DFT results

Formula & Symmetry & Case & Method & Remark & Result \\
\hline
orthorhombic VW3Se8 & #44 & - & WC & - & density of states within about 0.4 eV of the Fermi energy 0.308 states/eV per atom \\
orthorhombic Ru2PdNi3GeSi2 & #40 & - & SOGGA & - & density of states within about 0.4 eV of the Fermi energy 0.617 states/eV per atom \\
orthorhombic TiNbMoCu & #47 & +1% equibiaxial strain in (001) & BLYP & - & density of states within about 0.4 eV of the Fermi energy 0.892 states/eV per atom \\
orthorhombic HgSnAs2 & #31 & - & HSE06 & doubtful & density of states within about 0.4 eV of the Fermi energy 0.071 states/eV per atom \\
trigonal In3N2Sb & #157 & [0001] axis strained uniaxially by -1% & vdW-DF-C09 & - & density of states within about 0.4 eV of the Fermi energy 0.213 states/eV per atom \\
monoclinic VMo2PtSe8 & #10 & - & LDA & - & density of states within about 0.4 eV of the Fermi energy 0.618 states/eV per atom; spin polarization near the Fermi level 26.63 %; largest local magnetic moment (spin contribution) 1.278 Bohr magnetons \\
orthorhombic Ti2NbMoS8 & #25 & - & LDA & - & density of states within about 0.4 eV of the Fermi energy 0.509 states/eV per atom \\
Cu4HfGeO8 & C2/m & - & r2SCAN & - & density of states within about 0.4 eV of the Fermi energy 0.392 states/eV per atom; spin polarization near the Fermi level -87.05 %; largest local magnetic moment (spin contribution) 0.753 Bohr magnetons \\
tetragonal La3Ni2N6 & #139 & - & SOGGA & - & density of states within about 0.4 eV of the Fermi energy 0.683 states/eV per atom \\
cubic LiZrPdAl & #215 & - & AM05 & - & density of states within about 0.4 eV of the Fermi energy 0.307 states/eV per atom \\
orthorhombic Ta2NbWSe8 & #25 & +4.5% equibiaxial strain in (010) & LAK & - & density of states within about 0.4 eV of the Fermi energy 0.534 states/eV per atom \\
orthorhombic cadmium tin arsenide & #40 & -0.75% equibiaxial strain in (001) & PBEsol & - & density of states within about 0.4 eV of the Fermi energy 0.133 states/eV per atom; ΔE vs. the undeformed cell 0.663 meV per atom; ⟨σ∥⟩ (tension positive) -0.460 GPa \\
HfNb6C2N5 & Imm2 & - & LDA & - & density of states within about 0.4 eV of the Fermi energy 0.417 states/eV per atom \\
orthorhombic La2CoSn & #62 & - & PBEsol & - & density of states within about 0.4 eV of the Fermi energy 1.038 states/eV per atom; spin polarization near the Fermi level -11.88 %; largest local magnetic moment (spin contribution) 0.685 Bohr magnetons \\
orthorhombic CZTS & #39 & - & PBEsol & - & density of states within about 0.4 eV of the Fermi energy 0.262 states/eV per atom \\
tetragonal Cr6CoRh & #115 & - & r2SCAN & doubtful & density of states within about 0.4 eV of the Fermi energy 0.946 states/eV per atom; spin polarization near the Fermi level 11.82 %; largest local magnetic moment (spin contribution) 1.938 Bohr magnetons \\